DFT results

[r²SCAN+rVV10] vacancy-ordered double perovskite rubidium hexaiodopalladate: formation energy = -0.88 eV per atom
[r²SCAN linear response, mean field] Li2VO2F (lithium vanadium oxyfluoride) (C2/m), transition: Néel: mean-field Néel temperature by linear response = 519 K
[DFT-PBE] LiAlS2 (P41212): density = 1.95 g/cm³, energy above competing phases = 27 meV/atom, cohesive energy = 4.06 eV/atom
[DFT-r2SCAN] Ag1 Cu4 Lu1 (F-43m): volume = 14.4 Å³ per atom